Simulation summary

| Formula | Space group | System | Functional | Remark | Result |
|---|---|---|---|---|---|
| RbAg5Se3 | P4/nbm | r²SCAN geometry | LAK + Boltzmann transport with a constant mean free path | the same calculation in r2SCAN missed its lab check; its Fermi surface is small, so slight doping could change this greatly; a component's sign depends on the scattering that is assumed; so anisotropic that a polycrystal's value can lie far from the mean | ordinary weak-field Hall coefficient at 295 K (negative if electron-like) (field along a) -1890 ×10⁻¹⁰ m³/C; ordinary weak-field Hall coefficient at 295 K (negative if electron-like) (field along c) -824 ×10⁻¹⁰ m³/C; ordinary weak-field Hall coefficient at 295 K (negative if electron-like) (averaged over directions) -1530 ×10⁻¹⁰ m³/C |
| InGaZnO4 (R3m) with Hf on 11.1% of the Zn sites (1.4×10²¹ cm⁻³) | - | crystal with Ga and Zn in separate layers, periodic array of neutral dopants, at the undoped r2SCAN lattice, no spin-orbit coupling | TASK on r²SCAN geometries | not checked against measurements | number of free electrons per dopant 2 |
| Cl transfer to the surface (MoCl5* → MoCl4* + Cl*) on the Si-terminated (112) slab of tetragonal MoSi2 with a preadsorbed Mo layer of 19.4 atoms nm⁻² | - | surface cell area 1.24 nm² | rev-vdW-DF2 | the saddle has no imaginary mode on a rigid slab; further bonds break past the saddle | Mo-Cl distance in the transition state (breaking bond) 3.03 Å; net Bader charge on the adsorbate in the transition state -1.82 e; zero-point correction to the forward barrier -0.01 eV |
| O2 adsorbed on diamond(100)-(2×1) with one H on each dimer atom | - | molecular adsorption, coverage 0.99 nm⁻² | HSE06-D3//r²SCAN+rVV10 | not checked against measurements | adsorption energy (negative if bound) -0.08 eV |